DFT results

Within PET-MAD-S 1.6 (machine-learned potential), Sn₃CuAu₂ (space group P6₃/mmc, no. 194) ((0001)-plane biaxial strain: -2.25%, cell clamped out of plane) is found to have a total energy per atom referenced to zero strain of 12.86 meV per atom and a mean in-plane stress (negative in compression) of -4.479 GPa.
Within SevenNet-0 (machine-learned potential), AlInS₃ (space group R3c, no. 161) ((0001)-plane biaxial strain: +2%, cell clamped out of plane) is found to have a total energy per atom referenced to zero strain of 9.317 meV per atom and a mean in-plane stress (negative in compression) of 3.628 GPa.
In₄Te₂SeS (space group Cm, no. 8) ((100)-plane biaxial strain: -2.25%, cell clamped out of plane) was studied in GGA-PBE, where its total energy per atom referenced to zero strain equals 6.180 meV per atom and its mean in-plane stress (negative in compression) equals -1.478 GPa.
CuBiSeO (space group P4/nmm, no. 129) (uniaxially strained by +1.6% along [100], zero transverse strain) was studied in PET-MAD-S 1.6 (machine-learned potential), where its total energy per atom referenced to zero strain equals 1.780 meV per atom and its uniaxial normal stress (compression negative) equals 2.023 GPa.
Within PET-MAD-S 1.6 (machine-learned potential), klockmannite CuSe (space group P6₃/mmc, no. 194) (+3% (0001) biaxial strain) is found to have a total energy per atom referenced to zero strain of 19.12 meV per atom and a mean in-plane stress (negative in compression) of 4.811 GPa.
CuNa₂LiSe₂ (space group P6̄m2, no. 187) (-1% (0001) biaxial strain) was studied in PW91, where its total energy per atom referenced to zero strain equals 1.496 meV per atom and its mean in-plane stress (negative in compression) equals -1.175 GPa.
GaIn2BP4 (space group Pm) (+3% shear strain between [010] and [001]) was studied in GGA-PBE, where its total energy per atom referenced to zero strain equals 1.852 meV per atom and its shear stress σs equals 0.946 GPa.
Within GGA-PBEsol, ordered Ge₀.₅Si₀.₅O₂ (space group I4̄, no. 82) (uniaxially strained by +2% along [001], zero transverse strain) is found to have a total energy per atom referenced to zero strain of 0.891 meV per atom and a uniaxial normal stress (compression negative) of 1.322 GPa.
W₂CaBaO₈ (space group I4̄, no. 82) (-1.5% (001) biaxial strain) was studied in GGA-PBEsol, where its total energy per atom referenced to zero strain equals 2.966 meV per atom and its mean in-plane stress (negative in compression) equals -2.065 GPa.
Within PBE+D3(BJ), BiSbTe₂ (space group P3m1, no. 156) ((0001)-plane biaxial strain: +2.4%, cell clamped out of plane) is found to have a total energy per atom referenced to zero strain of 11.20 meV per atom and a mean in-plane stress (negative in compression) of 2.195 GPa.
wurtzite ZnSe (space group P6₃mc, no. 186) (+1% (0001) biaxial strain) was studied in GGA-PBEsol, where its total energy per atom referenced to zero strain equals 1.446 meV per atom and its mean in-plane stress (negative in compression) equals 1.279 GPa.
Within GGA-PBE, Pd₆Ge₂Si (space group P6̄2m, no. 189) (+3.6% (0001) biaxial strain) (remark: doubtful) is found to have a total energy per atom referenced to zero strain of 13.39 meV per atom.